monoclinic Ag [C2/m]; r2SCAN meta-GGA; modulus of rigidity (G) 23 GPa; modulus of elasticity in tension 65 GPa; vs observed: Ag (Fm-3m): shear modulus = 28 GPa (single crystal), Young's modulus = 83 GPa (polycrystal, annealed, commercial purity)
tetragonal CdHg$_{3}$Li$_{8}$Mg$_{4}$P$_{8}$ [P$\bar{4}$]; TASK; calculated electronic band gap 1.99 eV
trigonal AuCdGe$_{8}$O$_{42}$Si$_{3}$Tb$_{11}$ [P$\bar{3}$m1], element: Ge; PBEsol, harmonic; Ge RMS thermal displacement per Cartesian direction at 298 K from PBEsol 0.053 angstrom
cubic Mo$_{2}$ReW [Fm$\bar{3}$m]; r2SCAN meta-GGA; magnetic moment per atom 0.00 μB/atom
Mg2ScS3 [P63/mmc]; r2SCAN+rVV10; V/N 17.6 Å^3/atom
hexagonal MoS$_{2}$ [P6$_{3}$/mmc]; a model fitted to full electron-phonon transport (PBEsol, on bands fitted to HSE06's); p-type PF_max (averaged over directions, model fitted to full electron-phonon matrix elements) 35 μW/(cm K²)
orthorhombic AlBiNaSb$_{3}$ [Pnma], temperature: 600, bands: hse06, carriers: electrons, doping: 19; strained cells' levels (r2SCAN, without spin-orbit coupling); electron deformation potential 3.3 eV
orthorhombic Ga$_{2}$Se$_{2}$Te(001) slab [Pmmn]; r2SCAN+rVV10; surface energy γ 0.14 J/m^2
FeV3O8 [Amm2]; r2SCAN+U, with HSE06's ε∞; static ε$_{r}$ 26.4
rhombohedral AlO$_{2}$Tl [R32]; r2SCAN meta-GGA; clamped-ion permittivity ε$_{∞}$ computed with the r2SCAN functional 4.97
cubic Bi$_{3}$In$_{4}$Sb [P$\bar{4}$3m]; HSE06, intrinsic part, bands filled at 300 K; spin Hall conductivity σ$_{SH}$ from the HSE06 hybrid functional 33 ħ/e S/cm; HSE06 spin Hall conductivity with spin polarization parallel to the spin current 0 ħ/e S/cm
cubic Co$_{13}$La [Fm$\bar{3}$c]; a learned potential, Reuss's bound at 300 K, on a structure that the potential relaxed and DFT didn't; Reuss-averaged bulk modulus B$_{R}$ at 300 K (ML potential) 150.4 GPa
hexagonal BiC$_{2}$Zr$_{3}$ [P6$_{3}$/mmc]; r2SCAN meta-GGA; modulus of rigidity (G) 83 GPa; modulus of elasticity in tension 210 GPa
tetragonal LiN$_{2}$P [I$\bar{4}$2d], temperature: 300, grain: 20; r2SCAN meta-GGA; lattice thermal conductivity along [001] at 300 K obtained by solving the BTE with r2SCAN force constants 50.75 W m-1 K-1
trigonal Ca$_{2}$F$_{2}$O$_{2}$ [P$\bar{3}$m1]; HSE06 hybrid DFT; calculated electronic band gap 5.56 eV
Cu2V2O7 [P-1]; r2SCAN+U; modulus of rigidity (G) 40 GPa; modulus of elasticity in tension 103 GPa
(C2H6)(CH4)(HCl)2(PCl2F) [P-1], (201) surface; r2SCAN+rVV10 (remark: perhaps lowered by a distortion); surface energy γ 0.07 J/m^2
monoclinic F$_{5}$InOZn$_{2}$ [P2$_{1}$]; r2SCAN+rVV10; conduction-band density of states effective mass 0.38 m₀; m*$_{DOS}$,h 6.65 m₀; minimum energy separation to the next conduction band for states near the CBM 2.04 eV; effective electron mass m$_{n}$* in the direction of lowest mass 0.37 m₀; heaviest principal electron mass 0.41 m₀; absolute CBM offset between spin channels 0.00 eV
rhombohedral KTe$_{2}$Y [R$\bar{3}$m]; r2SCAN meta-GGA; effective electron mass m$_{n}$* in the direction of lowest mass 0.45 m₀; heaviest principal electron mass 0.81 m₀; conduction-band density of states effective mass 1.47 m₀; interband spacing to the next-higher band at the electron band edge 1.99 eV; minimum energy separation to the next conduction band for states near the CBM 1.77 eV; absolute CBM offset between spin channels 0.00 eV
Na3TaSeS3 [R3c]; r2SCAN+rVV10; incompressibility 24 GPa
tetragonal O$_{2}$SnZn [P4$_{2}$/m]; r2SCAN+rVV10; V/N 14.8 Å^3/atom
Ba3Cu2O5 [Immm]; HSE06 hybrid DFT (remark: without scattering by spins); HSE06 lattice thermal conductivity in the a direction at 300 K from the phonon BTE 4.33 W m-1 K-1; κ$_{lat}$ along the b axis at 300 K from the phonon Boltzmann equation in HSE06 5.32 W m-1 K-1; κ$_{L}$,c (300 K, BTE, HSE06) 3.74 W m-1 K-1; direction-averaged LTC in the isotopically pure limit at 300 K (phonon BTE at the HSE06 level) 4.48 W m-1 K-1; largest principal value of the lattice thermal conductivity tensor at 300 K (HSE06, phonon BTE) 5.32 W m-1 K-1
hexagonal CHf$_{2}$Se [P6$_{3}$/mmc]; r2SCAN, from the Fermi surface; average unscreened plasma frequency 3.21 eV
tetragonal O$_{8}$TiZr$_{3}$ [I$\bar{4}$2m]; r2SCAN+rVV10; magnetic moment per atom 0.00 μB/atom
TlPbTiTaS6 [P21/m]; r2SCAN meta-GGA; formation enthalpy -1.05 eV/atom
KLuO2 [R-3m]; r2SCAN meta-GGA; modulus of rigidity (G) 61 GPa; modulus of elasticity in tension 151 GPa
tetragonal GeO$_{6}$SnSr$_{2}$ [I4/m]; HSE06 hybrid DFT; formation enthalpy -2.27 eV/atom
AgInTeSe [I212121]; r2SCAN meta-GGA; V/N 31.0 Å^3/atom
rhombohedral Br$_{3}$GeI$_{3}$Na$_{2}$Sn [R3]; r2SCAN+rVV10; incompressibility 18 GPa
cubic CaF$_{8}$Rb$_{6}$ [Fm$\bar{3}$m]; r2SCAN meta-GGA; modulus of rigidity (G) 14 GPa; modulus of elasticity in tension 37 GPa
orthorhombic CaH$_{3}$K [Pnma]; HSE06 hybrid DFT; calculated electronic band gap 4.52 eV
tetragonal Ca$_{4}$LiNaO$_{2}$Sb$_{2}$(112) slab [P$\bar{4}$m2]; r2SCAN+rVV10; surface energy γ 0.80 J/m^2